{"formula": "polar orthorhombic (Pca21) Hf0.5Zr0.5O2 with La on 6.25% of the cation sites and compensating vacancies on 1.56% of the O sites", "case": "(111) film at -1% biaxial strain, one quasi-random Hf15Zr15La2O63 cell", "xc": "r2SCAN+rVV10", "density [g/cm^3]": 8.181, "effective infrared-active mode frequency [cm^-1]": 302}
{"formula": "scission of surface-bound Mo(CO)(NO) into surface-bound Mo(CO) and NO on Mo(321)", "xc": "rev-vdW-DF2", "remark": "this method puts whole depositions too far uphill", "reaction energy with each species adsorbed separately [eV]": 0.38}
{"formula": "elementary step SiCl* + H* → HCl* + Si* on CoSi2(111) with Si termination", "xc": "rev-vdW-DF2", "remark": "not checked against measurements", "reaction energy with each species adsorbed separately [eV]": 1.33}
{"formula": "gaseous Hf(SiH3)(OMe)3", "case": "name: trimethoxo(silyl)hafnium", "xc": "B2GP-PLYP-D3(BJ)//ωB97X-D3(BJ)", "remark": "not checked against measurements; the ion is at best metastable", "vertical electron detachment energy of the anion [eV]": 0.83}
{"formula": "F on O's site in amorphous In-Ga-Zn oxide (In:Ga:Zn = 1:1:2)", "case": "at an O site originally bonded to Zn at 1.97 Å, In at 2.12 Å, In at 2.17 Å, In at 2.30 Å", "xc": "HSE06 (relaxed in HSE06)", "remark": "a learned potential made the glass; not checked against measurements; one site in one model", "incorporation energy of ½F2 into the O vacancy (initial charge 0, final charge +1, Fermi energy at the CBM, negative if exothermic) [eV]": -3.86, "incorporation energy of ½F2 into the O vacancy (initial charge +2, final charge +1, Fermi energy at the CBM, negative if exothermic) [eV]": -3.75}
{"formula": "SnO2 (P42/mnm) with Ti on 6.25% of the Sn sites (1.7×10²¹ cm⁻³)", "case": "periodic array of neutral dopants, at the undoped r2SCAN lattice, no spin-orbit coupling", "xc": "LAK on r2SCAN geometries", "remark": "the same calculation in HSE06 missed its lab check", "calculated dopant-induced band-gap change ΔE_g between host-derived band edges [eV]": 0.151}
{"formula": "bare W(110)", "case": "reaction Ru(tmm)(CO)3 → C7H5O3Ru* + H* (by C-H scission; Ru(tmm)(CO)3 = tricarbonyl(trimethylenemethane)ruthenium) at a full inhibitor layer of butylphosphonic acid (bound by BuPO3H2 → PC4H10O3* + ½ H2; 5.4 per nm²), 1.48 nm² cell, gas at 10 Pa", "xc": "transition-state theory on optB88-vdW//r2SCAN+rVV10", "remark": "not checked against measurements; from a constrained structure, not a true saddle; the final products' energy is unknown; the inhibitors move aside, over an unknown barrier; with estimated vibrations", "base-10 logarithm of the per-site net rate in s⁻¹ at 150 °C, assuming no competing reactions": -56.7, "base-10 logarithm of the per-site net rate in s⁻¹ at 250 °C, assuming no competing reactions": -46.5, "base-10 logarithm of the per-site net rate in s⁻¹ at 350 °C, assuming no competing reactions": -39.6}
{"formula": "rutile (titanium dioxide)", "case": "Ti-site Ir (Ir_Ti)", "xc": "DD-RSH-CAM", "remark": "spin-orbit coupling matters here, and is left out; less sure for a partly filled d or f shell", "charge-state transition level (+3/+2) referenced to the VBM [eV]": 0.68, "charge-state transition level (+3/+2) under the CBM [eV]": 3.40, "charge-state transition level (+2/+1) referenced to the VBM [eV]": 1.21, "charge-state transition level (+2/+1) under the CBM [eV]": 2.86, "charge-state transition level (+1/0) referenced to the VBM [eV]": 1.75, "charge-state transition level (+1/0) under the CBM [eV]": 2.33}
{"formula": "non-crystalline Si3N4 with 4.3 surface NH2 and 4.3 surface NH per square nanometer", "case": "reaction [C2H3O2]* + HfCl4 → Cl* + [C2H3O2]HfCl3 at a full inhibitor layer of acetic acid (bound by AcOH + NH2* → C2H3O2* + NH3; 4.3 per nm²), less one molecule per cell,, 1.16 nm² cell, gas at 10 Pa", "xc": "transition-state theory on rev-vdW-DF2//r2SCAN+rVV10", "remark": "not checked against measurements; its edge-sharing tetrahedra may be unusually reactive; one patch of a glass that a learned potential made; the slab has a lower form; with estimated vibrations", "log10 of the surface reaction rate constant relative to the adsorbed state, k in s⁻¹, T = 250 °C": -8.6}
{"formula": "gas-phase reaction TeH(CF3) → Te + CHF3", "xc": "ωB97M-V//PBE0-D3(BJ)", "remark": "not checked against measurements; spin-orbit coupling is treated only roughly", "reaction enthalpy ΔH_r at T = 298 K [kJ mol⁻¹]": 42.2, "reaction free energy at 298 K and 1 bar [kJ mol⁻¹]": 10, "reaction free energy at 500 K and 1 bar [kJ mol⁻¹]": -12, "reaction free energy at 700 K and 1 bar [kJ mol⁻¹]": -33}
{"formula": "a-InGaZnO4", "case": "O atom (of a hydroxyl; neighbours Ga at 1.93 Å (which has 4 O), Ga at 1.95 Å (5 O); H at 0.978 Å; 0.98 Å from the defect) at interstitial H (charge +1; as a hydroxyl; nearest metals Ga at 2.4 Å, Ga at 2.5 Å, Zn at 2.7 Å, Ga at 3.0 Å and Ga at 3.1 Å), 1 eV broadening, energy scale calibrated to ZnO's measured peak", "xc": "r2SCAN with a full core hole", "remark": "not checked against measurements; a learned potential made the glass", "σ_peak (O K-edge absorption, 1st of 2 peaks) [Mb]": 1.75, "O K-edge XAS peak cross-section (peak 2 of 2) [Mb]": 1.39}
{"formula": "interfacial Ni in the Rh(111)/Ti-TiN(111) coincidence interface (Ti-terminated TiN)", "case": "one solute atom per 1.00 nm², matched at 16:13 surface cells, rotated by 13.9°, TiN strained by -0.4% and -0.4%", "xc": "r2SCAN", "remark": "not checked against measurements; an idealized interface, with no sites tried inside the TiN", "energy change on moving the solute from a substitutional site in bulk Rh to the most stable segregation site [eV]": -0.12}
{"formula": "the reaction Zn(C2H5)(hfac)* → Zn(hfac)* + C2H5* on Ru(0001)", "case": "hfac: hexafluoroacetylacetonate", "xc": "r2SCAN+rVV10//rev-vdW-DF2", "remark": "the same calculation in rev-vdW-DF2 missed its lab check; no saddle, as the path falls straight to the products", "barrier along the proposed path, relative to the adsorbed reactant [eV]": 0.10, "E_max(proposed path) − E(gas-phase reactant) [eV]": -3.59}
{"formula": "gaseous GaMe(Me-amd)⁺", "case": "singlet, cation of: (N,N'-dimethylacetamidinato)(methyl)gallium", "xc": "ωB97X-D3(BJ)", "Hirshfeld charge on Ga [e]": 0.74, "total Hirshfeld charge of the methyl group [e]": 0.02, "Hirshfeld charge on the N,N'-dimethylacetamidinato ligand [e]": 0.24}
{"formula": "Ir(cyclo[CCH2CH2CHCHCH2CH2CH])Cp adsorbed on Ir(111)", "xc": "r2SCAN+rVV10//rev-vdW-DF2", "remark": "the same calculation in rev-vdW-DF2 missed its lab check", "formation energy E_f with respect to solid iridium and gaseous CH4 and H2 [eV]": 12.11}
{"formula": "InP (001) (clean, 2x4 mixed-dimer reconstruction)", "case": "reaction AsH2C(CH3)3(g) → AsHC(CH3)3* + H* (dissociative adsorption; AsHC(CH3)3 goes to the In atom and H to the P atom) at the two atoms of one dimer (bare In and bare P), 2.77 nm² cell", "xc": "r2SCAN+rVV10", "zero-point energy correction to the activation energy from the adsorbed state [eV]": -0.09, "ΔZPE of the transition state relative to the separated reactants [eV]": -0.08, "ΔE_ZPE of adsorption, prior to reaction [eV]": 0.01, "change in the product's energy relative to the separated reactants on including ZPE [eV]": 0.00}
{"formula": "an isolated pair of neutral B and Cd atoms", "case": "lowest electronic state found, spin-unrestricted", "xc": "scalar-relativistic Hartree-Fock", "remark": "unlike r2SCAN's", "net number of unpaired electrons at 0.6 Å": 3, "net number of unpaired electrons at 0.7 Å": 3, "net number of unpaired electrons at 0.8 Å": 3}
{"formula": "SrZn2Ge2", "sg": "I4/mmm", "case": "r2SCAN structure", "xc": "LAK", "Sharvin conductance per unit area through the (001) plane [×10¹⁵ S/m²]": 0.189, "Sharvin conductance per unit area through the (100) plane [×10¹⁵ S/m²]": 0.248, "Sharvin conductance per unit area through the (110) plane [×10¹⁵ S/m²]": 0.242, "Sharvin conductance per unit area through the (101) plane [×10¹⁵ S/m²]": 0.244, "Sharvin conductance per unit area through the (111) plane [×10¹⁵ S/m²]": 0.240}
{"formula": "a free-standing (-111) film of 5 cation layers cut from monoclinic (P21/c) Hf0.5Zr0.5O2", "case": "Hf and Zr in alternate planes, with 4 HF taken up on each face per 44 Å² cell", "xc": "one-shot HSE06 on r2SCAN+rVV10 orbitals and geometries", "remark": "not checked against measurements", "surface energy γ (mean of both faces, relative to the crystal and free HF at 0 K) [J/m2]": -0.94, "total energy referenced to the bulk monoclinic (P21/c) crystal and isolated HF molecules at T = 0 K [meV per cation]": -257.9, "mean HF uptake energy per molecule, relative to the adsorbate-free film (negative if downhill) [eV]": -1.387}
{"formula": "the gas-phase dissociative electron attachment e⁻ + S(OH)(OiPr) → S(OH)⁻ + OiPr", "xc": "CCSD(T)//ωB97X-D3(BJ)", "remark": "not checked against measurements", "thermodynamic threshold energy at 0 K [eV]": 1.26}
{"formula": "alpha-quartz germanium dioxide", "case": "Ge-site Mg (Mg_Ge), with the pure elements as reservoirs", "xc": "r2SCAN with HSE06 band edges + a polaron self-interaction correction", "remark": "not checked against measurements", "energy of defect formation with the Fermi level at the gap centre [eV]": 2.08, "q minimizing the formation energy E_f(q) at E_F = E_g/2 above the VBM [e]": -1}
{"formula": "reaction TiF4(g) + 3 SiCl4(g) + 6 H2(g) → TiSi2(s) + SiF4(g) + 12 HCl(g)", "xc": "CCSD(T) with measured sublimation enthalpies and rev-vdW-DF2's formation energy of the solid", "enthalpy change of the reaction at 298 K [eV]": 6.73}
{"formula": "180° ferroelectric domain wall parallel to (100) in the polar orthorhombic (Pca2_1) phase of ZrO2", "case": "with the tetragonal pattern kept and the polar layers in register, at +2% biaxial strain across the polar axis", "xc": "r2SCAN+rVV10", "avg. Zr bond length, mid-domain [Å]": 2.181, "d_mean(Zr) at the domain wall [Å]": 2.180, "mean bond length l_av of Zr at the top of the barrier to domain-wall motion [Å]": 2.196}
{"formula": "wurtzite AlN with O on 6.25% of the anion sites and compensating vacancies on 2.08% of the cation sites", "case": "(0001) film at +1% biaxial strain, Al47N45O3 cell", "xc": "r2SCAN+rVV10", "crystal volume per cation-sublattice site [Å3]": 20.99, "unit-cell c/a ratio": 1.573, "u_avg (wurtzite internal parameter)": 0.3854, "in-plane film stress, averaged over the two in-plane directions (tensile > 0) [GPa]": 4.4}
{"formula": "WC", "sg": "P-6m2", "case": "free-standing 1.26 nm thick (10-10) film, 10 atomic layers, unlike faces with the top one C-terminated, 300 K, current along [0001], by projection on atomic spheres", "xc": "r2SCAN", "remark": "magnetic here, unlike the bulk, perhaps spuriously; functionals differ widely on its moments; another spin state competes", "proportion of the total ballistic conductance G_bal in atomic plane 7 from the top (a plane of carbon) [%]": 1.4, "proportion of the total ballistic conductance G_bal in atomic plane 8 from the top (a plane of tungsten) [%]": 9.9, "proportion of the total ballistic conductance G_bal in atomic plane 9 from the top (a plane of carbon) [%]": 2.9, "proportion of the total ballistic conductance G_bal in atomic plane 10 from the top (a plane of tungsten) [%]": 48.5}
{"formula": "a-SiC:H (42 at.% H, Si40C44H60)", "case": "one Kr atom, at one cell's lowest site, centred 2.44 Å from the nearest atom of the undisturbed glass, closest contact Kr to H 2.59 Å, at rest", "xc": "r2SCAN+rVV10", "remark": "the glass is a bond-switching model", "Bader atomic charge Q(Kr) [e]": 0.00, "maximum host-atom displacement [Å]": 0.16, "glass deformation energy E_def [eV]": 0.04}
{"formula": "amorphous mixed oxide of indium, gallium and zinc in the atomic proportions 5:1:6", "case": "O atom (bonded to 1 In and 3 Zn; 3.59 Å from the defect) at an O vacancy holding one H (charge +1; as H on metal; the missing O was bonded to 1 In, 1 Ga and 1 Zn; nearest metals Ga at 1.8 Å, In at 2.0 Å, Zn at 2.8 Å, In at 3.4 Å and Zn at 3.7 Å)", "xc": "r2SCAN", "remark": "such values missed their lab check; a learned potential made the glass; the sign means little, as η is near 1", "NQCC C_Q for ¹⁷O [MHz]": -1.57, "EFG asymmetry parameter η": 0.95}
{"formula": "amorphous In-Ga-Zn oxide (In:Ga:Zn = 1:2:1)", "case": "Ga atom (bonded to 4 O and 1 H; to 4 O without the defect; 1.75 Å from the defect) at an O vacancy holding one H (charge -1; as H on metal; the missing O was bonded to 1 In, 2 Ga and 1 Zn; nearest metals Ga at 1.8 Å, In at 2.0 Å, In at 2.2 Å, Zn at 2.5 Å and In at 3.2 Å)", "xc": "HSE06 on r2SCAN geometries", "remark": "such values missed their lab check; a learned potential made the glass; the structure isn't a minimum in HSE06; metals trap two of the electrons, and in HSE06 such forms are almost never as stable as charge +1", "⁷¹Ga quadrupolar coupling constant C_Q [MHz]": 11.7}
{"formula": "gas-phase dissociation AlH3(OMe2)⁻ (in loosely held pieces) → AlH3⁻ + Me2O", "xc": "ωB97M-V//ωB97X-D3(BJ)", "remark": "not checked against measurements; the ion is at best metastable; a dipole-bound anion wouldn't show in this basis", "dissociation energy D_0 [eV]": 0.19}
{"formula": "α-quartz SiO2(0001) with 9.7 geminal silanols per nm²", "case": "ordered monolayer of the aminosilane C15H35NSi (O-H* + R-SiMe2(NMe2) → O-SiMe2R* + HNMe2, R = undecyl), 1.95 molecules per nm², 2 per cell", "xc": "rev-vdW-DF2", "remark": "not checked against measurements", "grafting energy per molecule from the vapour onto the ungrafted surface (favourable when negative) [eV]": -1.22, "monolayer formation energy per unit area from the uncoated surface and the gas (negative if favourable) [eV/nm²]": -2.4}
{"formula": "perovskite BaSnO3", "case": "(001) film at -3% biaxial strain, space group I4/mcm, pseudocubic axes a ≤ b, single domain at 0 K and fixed strain", "xc": "PBEsol", "remark": "not checked against measurements", "mean static dielectric constant ε_0": 18.2, "static dielectric constant perpendicular to the film": 23.5, "total (electronic + ionic) dielectric constant along a": 15.6, "b-axis static dielectric constant": 15.6, "static relative permittivity along the c axis": 23.5}
{"formula": "AlSb", "sg": "F-43m", "case": "Zr on Al's site at the intrinsic stacking fault on (111), charge +1", "xc": "PBEsol on rescaled r2SCAN geometries (VASP)", "remark": "not checked against measurements; uncertain by about 0.005 eV from the potential step across the fault", "dopant segregation energy at the site closest to the fault plane, taken from the side of the polar fault with the lower dopant energy, negative values meaning segregation is favored [eV]": -0.099}